[GGA-PBEsol] Cs2CeCl6 (Fm-3m), (111) surface, 18.3 Å film: VBM depth below vacuum = 7.01 eV
[HSE06 hybrid DFT] YTaN2O (Pnma), (100) surface, 8.5 Å film: VBM depth below vacuum = 5.86 eV
[r2SCAN+rVV10] monoclinic In2SSe2 (C2/m), 2D sheet, 1 layer: VBM depth below vacuum = 6.46 eV
[r2SCAN+D3(BJ)-ATM] TiSiO4 (P-421m), (100) surface, 8.7 Å film: VBM depth below vacuum = 8.00 eV
[SOGGA] MnGe4Se5, slab cut parallel to the (100) plane, about 9 Å thick: VBM depth below vacuum = 4.06 eV
[r2SCAN meta-GGA] BaZnP, (010) film, about 12 Å thick (on the ordered crystal's own axes), with Cd for the outermost Zn: VBM depth below vacuum = 3.00 eV
[r2SCAN+D3(BJ)] monoclinic Hf2ZrS4Te2 (C2/m), 2D sheet, 1 layer: VBM depth below vacuum = 5.22 eV
[DFT-LDA] tetragonal PbClI(100) surface (P4/nmm), 14.2 Å film: VBM depth below vacuum = 6.39 eV
[HISS] orthorhombic gallium(II) oxide(010) surface (Immm), 4.0 Å film: VBM depth below vacuum = 6.55 eV
[r2SCAN meta-GGA] InGeS3, Te_S in a sheet, 16.7% Te (remark: doubtful): VBM depth below vacuum = 6.36 eV
[HSEsol] tetragonal calcium dichloride(101) surface (P42/mnm), 13.9 Å film: VBM depth below vacuum = 8.19 eV
[r2SCAN+rVV10] monoclinic Zr2Sn2S7Se (Pm), 2D sheet, 2 layers (remark: doubtful): VBM depth below vacuum = 6.77 eV
[HLE16] Pd2Se3, 2D sheet: VBM depth below vacuum = 6.49 eV
[HSE12s] Ca5MnP4 (Cm), (010) surface, 4.0 Å film (remark: not the ground state): VBM depth below vacuum = 3.71 eV
[r2SCAN meta-GGA] Ca2BiF (P21/c), (001) surface, 13.8 Å film: VBM depth below vacuum = 3.49 eV
[r2SCAN meta-GGA] trigonal CaBi2O6(11-20) surface (P-31m), 5.5 Å film: VBM depth below vacuum = 7.51 eV
[r2SCAN+rVV10] rhombohedral InGaP2(11-20) surface (R-3m), 9.9 Å film: VBM depth below vacuum = 4.96 eV
[HSE12s] monoclinic In5Ga3Te4Se4 (Cm), 2D sheet, 1 layer (remark: doubtful): VBM depth below vacuum = 5.60 eV
[GGA-PBEsol] CaPS3, S_P^0 in a sheet, 40-atom cell (remark: doubtful): VBM depth below vacuum = 5.23 eV
[r2SCAN meta-GGA] orthorhombic HgZn4S3Se2(100) surface (Imm2), 7.9 Å film: VBM depth below vacuum = 5.92 eV
[vdW-DF2] orthorhombic Si2CSn(100) surface (Fmm2), 9.2 Å film: VBM depth below vacuum = 5.12 eV
[DFT-LDA] monoclinic SiGe(010) surface (P21/m), 3.9 Å film, hydrogen-capped: VBM depth below vacuum = 5.10 eV
[HSE06 hybrid DFT] orthorhombic InGaPSb(100) surface (Pmm2), 6.3 Å film: VBM depth below vacuum = 4.81 eV
[HSE06 hybrid DFT] trigonal BeZn2SeTe2(11-20) surface (P3m1), 10.2 Å film: VBM depth below vacuum = 5.90 eV
[DFT-LDA] hexagonal MgCuP(11-20) surface (P63mc), 7.9 Å film: VBM depth below vacuum = 4.67 eV
[r2SCAN meta-GGA] trigonal Ga6SbAs5(10-10) surface (P31m), 12.1 Å film: VBM depth below vacuum = 5.14 eV
[HISS] trigonal SnZnSSe (P3m1), 2D sheet, 3 layers (remark: doubtful): VBM depth below vacuum = 5.19 eV
[r2SCAN+rVV10] rhombohedral MgLa2NbO6(11-20) surface (R-3), 11.4 Å film: VBM depth below vacuum = 3.49 eV
[r2SCAN meta-GGA] GaAl4N5 (I-4), (100) surface, 3.5 Å film: VBM depth below vacuum = 5.68 eV
[r2SCAN meta-GGA] rhombohedral Ca2LaBiO6(11-20) surface (R-3), 12.0 Å film: VBM depth below vacuum = 5.76 eV
[GGA-PBEsol] B3 lithium chloride(110) surface, 15.4 Å film: VBM depth below vacuum = 7.56 eV
[HSE12s] monoclinic Rb2HOCl(010) surface (P21/m), 6.6 Å film: VBM depth below vacuum = 5.49 eV